DFT results

Calculations on single Rh atom on free-standing ML 1H-MoS₂ with an in-plane S divacancy, both vacancies in the top face at adjacent sites with HSE06+rVV10 on r2SCAN+rVV10 geometries (remark: the same calculation in r2SCAN+rVV10 missed its lab check) yield a binding energy (at its deepest site, against the free atom, positive if bound) of 4.55 eV, an energy relative to the free atom (at the transition state for passing through) of -1.15 eV, an energy relative to an adatom on the pristine sheet (at its deepest site) of -1.91 eV and an energy relative to an adatom on the pristine sheet (at the transition state for passing through) of 1.50 eV.
With GGA-PBEsol, we obtain for the band of the antisymmetric deformation of SiH3 bonded to Ge (2 modes per cell) at the reacting site after the step SiH4(g) → SiH3* + H* (at two bonded surface atoms (bare Ge and bare Ge)) on Si(110) with adsorbed H covering the rest of the surface (1.3 nm² cell) (remark: not checked against measurements; the product may have lower forms; rough, from few k-points) an infrared intensity (per cell, summed over both in-plane directions) of 160 km/mol.
With GGA-PBEsol, we obtain for layered hexagonal (held flat) GaN with Be on 8.33% of the cation sites and O on 8.33% of the anion sites (stress-free, one quasi-random Ga44Be4N44O4 cell) (remark: not checked against measurements) a lattice constant a of 3.263 Å and a lattice constant c of 4.760 Å.
Calculations on one NH3 molecule in non-crystalline SiO₂ with 1 mol of OH per 6 mol of Si (simulation cell Si₃₆O₇₅H₆) with r2SCAN on r2SCAN+rVV10 geometries (remark: not checked against measurements; the glass is a bond-switching model) yield a solution energy at the lowest site (from the free gas, negative if bound, median over 5 cells) of -0.64 eV.